transition-state theory on r2SCAN+rVV10 run on a single Pt adatom on Cu(100) (remark: this method missed its lab check on barriers) finished: rate per path of hopping in the easiest direction (25 °C) = 1.5e-05 s⁻¹, rate per path of hopping in the easiest direction (100 °C) = 0.044 s⁻¹, rate per path of hopping in the easiest direction (250 °C) = 390 s⁻¹, rate per path of hopping in the easiest direction (400 °C) = 60000 s⁻¹